Simulation summary

When the protolytic ligand exchange Zr(N(CH<sub>3</sub>)<sub>2</sub>)4 + CH<sub>3</sub>OH → Zr(N(CH<sub>3</sub>)<sub>2</sub>)3(CH<sub>3</sub>O) + HN(CH<sub>3</sub>)<sub>2</sub> in the gas phase is calculated with PBE0-D3(BJ)//ωB97X-D3(BJ) (remark: the same calculation in ωB97M-V missed its lab check on transition metals' reaction enthalpies), the enthalpy of reaction at 298 K is -67.5 kJ/mol.
We ran r2SCAN+rVV10 on a bilayer of SnSSe (Se-Sn-S from the bottom) on SnS2 in AbC BaC stacking (sites lettered from the bottom, anions in capitals, strained to a common lattice) (remark: not checked against measurements) and found that its E<sub>tot</sub> − E<sub>tot</sub>(AbC AcB stacking) is 0.69 meV per unit cell, its interlayer distance between facing atomic planes is 3.136 angstrom, its potential step (top vacuum minus bottom vacuum) is -258.7 mV, its interlayer shear mode (SM) frequency for rigid layers is 17.2 cm^-1, its rigid-layer breathing mode frequency is 30.5 cm^-1 and its Δn<sub>e</sub> transferred from the lower to the upper layer is -1.63 ×10¹² cm⁻².
When the reaction Y-O + H2 → Y-H + H-O of one molecule with one Y-O bond in glassy Y<sub>2</sub>O<sub>3</sub> (at one 2.28 Å bond picked for a low product, with the attacked Y bonded to 6 O, and the leaving O to 4 Y at angles of 89°, 100° and 134° to the bond) is calculated with PBE0-D3(BJ) on r2SCAN+rVV10 geometries (remark: barely checked against measurements; a learned potential made the glass; other bonds change too; probably about 0.2 eV too low, to judge by coupled cluster on molecules; the search is unsure in glasses with a metal; the attacked bond doesn't fully break), the transition-state energy relative to the gas-phase molecule and pristine glass is 0.55 eV and the energy barrier relative to the most stable pre-reaction complex at the bond is 0.33 eV.
When substitutional magnesium on an tungsten site in a-W<sub>36</sub>Si<sub>14</sub>N<sub>50</sub> (mean over sites) is calculated with r2SCAN meta-GGA (remark: not checked against measurements; a learned potential made the glass; the glass settled further at some sites; sites were chosen for an easy hop of the host's atom), the jump barrier into an adjacent tungsten vacancy is 0.90 eV.
When an isolated Ti adatom on Cu(100) under 1.5% biaxial tensile strain is calculated with transition-state theory on r2SCAN+rVV10 (remark: not checked against measurements; the prefactor is assumed, and may be tenfold off), the atomic exchange rate per path, adatom with surface atom, at 25 °C is 5.7 s⁻¹, the atomic exchange rate per path, adatom with surface atom, at 100 °C is 1300 s⁻¹, the atomic exchange rate per path, adatom with surface atom, at 250 °C is 670000 s⁻¹ and the atomic exchange rate per path, adatom with surface atom, at 400 °C is 2.1e+07 s⁻¹.
We ran DFT (PBEsol) on the band of the Al-Mo stretch of Mo bonded to three Al, two Cl and two O (mixed with the motion of the slab's own bonds; one mode per cell) at the reacting site after the step MoO2Cl2 → MoO2Cl* + Cl* on bare Al(111) (1.1 nm² cell) (remark: the product may have lower forms) and found that its average length of the stretching bonds is 2.536 angstrom.
We ran r2SCAN meta-GGA on an In atom (bonded to 6 O; 3.96 Å from the defect) at an O vacancy (charge 0; the missing O was bonded to 2 Ga; nearest metals Ga at 1.7 Å, Ga at 1.7 Å, Zn at 2.7 Å, Ga at 2.9 Å and Zn at 3.1 Å) in amorphous multicomponent oxide with In, Ga and Zn cations in a mole ratio of 1:4:1 (remark: not checked against measurements; a learned potential made the glass; with the core hole its sign may differ) and found that its initial-state ΔBE(In 1s) vs. the In mean in the defect-free film is 0.26 eV and its In 1s binding energy shift in the initial-state approximation, relative to the same atom without the defect is -0.04 eV.
When Mn diffusing interstitially in hafnium in P6<sub>3</sub>/mmc, hexagonal is calculated with optB86b-vdW on r2SCAN geometries (remark: the same calculation in r2SCAN missed its lab check), the highest transition-state energy, with the substitutional dopant as the zero of energy is 1.21 eV.
When I trapped at a vacancy of Al in RhAl in Pm-3m (I next to 8 Rh and 6 Al, including the vacancy's formation, I taken from HI with release of H2, removed Al referred to the pure element) is calculated with r2SCAN+rVV10 on rescaled r2SCAN geometries (remark: not checked against measurements), the solution energy E<sub>sol</sub> excluding zero-point energy is 7.03 eV and the ΔE<sub>sol</sub> (with r2SCAN ZPE correction) is 7.05 eV.
We ran LAK on r2SCAN geometries on an O atom (bonded to 3 Ga; 3.11 Å from the defect) at interstitial H (charge -1; as a hydroxyl; nearest metals Ga at 2.5 Å, Ga at 2.5 Å, Ga at 2.8 Å, Ga at 2.9 Å and Ga at 3.1 Å) in non-crystalline Ga<sub>2</sub>O<sub>3</sub> (remark: such values missed their lab check; a learned potential made the glass; metals trap two of the electrons) and found that its ¹⁷O quadrupolar coupling constant C_Q is 4.79 MHz.
We ran optB88-vdW//rev-vdW-DF2 on the CH<sub>2</sub>OH* → CH<sub>2</sub>* + OH* step on Al-terminated D0₂₃ ZrAl<sub>3</sub>(110) (remark: the same calculation in rev-vdW-DF2 missed its lab check) and found that its activation energy (E<sub>a</sub>) relative to the adsorbed reactant state is 0.68 eV.
We ran HISS on H_i near the Al<sub>2</sub>O<sub>3</sub>/GaAs(001) interface with As termination (4.4 Å into the amorphous Al2O3 from interface 1, the upper As-terminated (001) face of GaAs against Al2O3, bonded to 1 O at charge +1, bonded to 1 Al at charge -1) (remark: one site in one model; its depth differs with its charge; the same calculation in HSE06 missed its lab check) and found that its ε(+1/-1) − E<sub>VBM</sub>, GaAs is 0.29 eV.
When interphase-boundary diffusion of Ta along coincidence-matched Ru(0001)/N-terminated TiN(111) (matched at 16:13 surface cells, rotated by 13.9°, TiN strained by 0.3% and 0.3%) is calculated with DFT (PBEsol) (remark: the same calculation in r2SCAN missed its lab check; an idealized interface), the segregation energy referenced to the solute's lowest-energy site in bulk Ru (negative values favor segregation) is -1.98 eV.
When a ligand-exchange intermediate for YCl<sub>3</sub>(g) + Al(C<sub>2</sub>H<sub>5</sub>)<sub>3</sub>(g) → Y(C<sub>2</sub>H<sub>5</sub>)Cl<sub>2</sub>(g) + Al(C<sub>2</sub>H<sub>5</sub>)<sub>2</sub>Cl(g) (singlet, with both the old and the new bonds) is calculated with ωB97M-V//ωB97X-D3(BJ) (remark: not checked against measurements), the relative enthalpy ΔH at 298 K (isolated reactants taken as zero) is -148.5 kJ/mol.
We ran r2SCAN+rVV10 on the band of the Zn-O stretch of O bonded to Al and two Zn (2 modes per cell) at the reacting site after the step O-H* + O-AlCl2* → (O)2AlCl* + HCl (earlier: AlCl3 monomer binds at O-H and loses Cl as HCl) on InGaZnO<sub>4</sub> (amorphous, surface OH: 6.9 nm⁻²) (1.2 nm² cell) (remark: such values missed their lab check in r2SCAN+rVV10; one small patch, and a learned potential made the glass; other bonds also changed, which the equation doesn't show; the product may have lower forms) and found that its intensity-weighted average harmonic wavenumber is 508 cm^-1 and its ν̃_harm with H replaced by ²H is 499 cm^-1.
When the protolytic elimination of HBr from TiBr<sub>2</sub>I<sub>2</sub> + HI to form TiBrI<sub>3</sub> in the gas phase is calculated with r2SCAN-D4//ωB97X-D3(BJ) (remark: the same calculation in ωB97M-V missed its lab check on transition metals' reaction enthalpies), the enthalpy of reaction at 298 K is 11.1 kJ/mol.
We ran r2SCAN ΔSCF on HSE06+D3(BJ) geometries on an O atom (bonded to 1 O at 1.46 Å and 3 Hf at 2.09 to 2.29 Å; 1.5 Å from the defect's centre; 2.4 Å into the amorphous HfO2 from the interface) at an O dangling bond (backed by three Hf) (charge +1; 1.5 Å into the amorphous HfO2 from the interface) in a stack of amorphous HfO<sub>2</sub>/monolayer WS<sub>2</sub> stack (remark: atoms' shifts narrowly missed their lab check; one small model of the interface; the defect has rebonded away from its first site) and found that its O 1s core-level shift with respect to the mean binding energy in the interior of a-HfO<sub>2</sub> without the defect is 2.78 eV.
When gaseous CHClI (name: chloroiodomethyl radical) is calculated with G0W0@ωB97X-D3(BJ)//ωB97X-D3(BJ) (remark: not checked against measurements), the E<sub>B</sub> of occupied level 13 (numbered from the HOMO, degenerate levels grouped) is 23.0 eV and the E<sub>B</sub> of occupied level 14 (numbered from the HOMO, degenerate levels grouped) is 27.3 eV.
When Bi migration by the vacancy mechanism in TaB2 in P6/mmm (on Ta's site, paired with a vacancy of Ta) is calculated with r2SCAN meta-GGA (remark: not checked against measurements; the ideal crystal is unstable in this method; activation energies built on it missed their lab check), the in-plane migration barrier, (001) plane is 5.86 eV, the upper bound on the barrier to 3D long-range migration, E<sub>m</sub> is 7.53 eV and the highest transition-state energy among the impurity hops, referenced to the ground-state impurity–vacancy complex is 2.20 eV.
When the As vacancy paired with Be replacing Ga in zinc-blende gallium arsenide in F-43m, cubic (net spin 1 μB at charge +1 and 0 μB at charge 0, in a metastable form at charge +1 and 0) is calculated with HSE06 hybrid DFT (remark: one charge is never the lowest (negative U); one vibration describes it poorly; such barriers missed their lab check, and real ones can be far lower), the classical activation energy for hole capture at charge 0, from the CC diagram is 0.19 eV.
We ran DFT (PBEsol) on Sn-doped Σ5 (001) twist grain boundary in fcc Ir (one solute atom per 0.74 nm²) (remark: only its sign in r2SCAN was checked against measurements) and found that its Rice-Wang change in cleavage work per impurity atom (negative when embrittling), impurity left in place on cleavage is -1.64 eV.
When gaseous MoO2H(iPr-amd) (name: (N,N'-diisopropylacetamidinato)hydridodioxomolybdenum) is calculated with ωB97X-D3(BJ), the molybdenum–oxygen distance (centre to ligand) is 1.680 angstrom, the molybdenum–hydrogen distance (centre to ligand) is 1.698 angstrom, the length of the shortest bond between central Mo and ligand N is 2.090 angstrom, the center-to-ligand d<sub>max</sub>(Mo–N) is 2.158 angstrom, the smallest H–Mo–N bond angle is 74 deg and the θ<sub>max</sub>(H–Mo–N) is 135 deg.
When an O atom (bonded to C and Hf; O-C 1.43 Å, O-Hf 1.97 Å; one of 2 alike) of intact adsorbed Hf(OtBu)4 on a-Al<sub>2</sub>O<sub>3</sub> functionalized with OH at 7.2 groups/nm² (coverage 0.45 per nm²) is calculated with PBEsol ΔSCF on r2SCAN+rVV10 geometries (remark: not checked against measurements; one small patch, and a learned potential made the glass; the surface is metastable, as it has a lower form; partly dissociated, with a bond stretched by over 18%; a bond of the surface opens), the core-level O 1s binding-energy shift (relative to O bonded to C and Hf in gaseous Hf(OtBu)4) is -0.83 eV.
We ran rev-vdW-DF2 on atomic I coadsorbed with a pre-existing Cl adlayer (9.2 atoms nm⁻²) on Si-terminated TaSi<sub>2</sub>(10-12) (1.53 nm² cell) (remark: the surface itself rearranges; the layer has a lower arrangement that the search missed; may include a further rebuilding of the surface; the layer is metastable) and found that its adsorbate net charge from Bader charge analysis is -0.34 e, its work function change upon adsorption, ΔΦ is 0.00 eV and its maximum harmonic vibrational wavenumber of the adsorbate is 123 cm^-1.